MgSnSe2 in Pm by GGA-PBE (remark: doubtful: it includes the strain energy of another functional's geometry) -> E_f -0.7 eV/atom
Cd4S3Se in Amm2 by PET-OMat-S (machine-learned potential) -> E_f -0.6 eV/atom
HfZrN2 in C2/m by GGA-PBE -> E_f -1.7 eV/atom
2H-CuAlO2 by MACE-MPA-0 (machine-learned potential) -> E_f -2.2 eV/atom
ZrTiWN3 in P3m1 by PET-MAD-S 1.6 (machine-learned potential) (remark: doubtful: it relaxed to a cell whose proportions differ from the given one's by over 8%) -> E_f -1.2 eV/atom
Hg2SiGeN4 in P3m1, 1 + 1 superlattice by GGA-PBE (remark: doubtful: it includes the strain energy of another functional's geometry) -> E_f 0.5 eV/atom
Zr2Ta2C2PN in P4/mmm, 3 + 3 superlattice by GGA-PBEsol -> E_f -0.8 eV/atom
In2IBr in C2/m, 2 + 2 superlattice by PET-OMat-S+D3(BJ) (machine-learned potential) -> E_f -0.8 eV/atom
InSe, sheet by r²SCAN+rVV10 -> E_f -0.6 eV/atom
AlGaSb2 in P-4m2 by revPBE+D3(BJ) (remark: doubtful: it includes the strain energy of another functional's geometry) -> E_f -0.1 eV/atom
Gd2LaYO6 in P3m1, 1 + 1 superlattice by GGA-PBEsol -> E_f -3.6 eV/atom
Mo2TiVSi4 in Pmm2 by GGA-PBEsol -> E_f -0.4 eV/atom
Ga2SeS, two-dimensional structure by LDA -> E_f -0.6 eV/atom
MoTeSe in P6_3mc by rev-vdW-DF2 -> E_f -0.4 eV/atom
wurtzite InSb in P6_3mc by PET-OMat-S (machine-learned potential) -> E_f -0.1 eV/atom; vs expt.: InSb (ZnS type, F-43m): formation enthalpy = -30.7 kJ/mol (298 K)
AgGaSTe in P3m1 by GGA-PBEsol -> E_f -0.2 eV/atom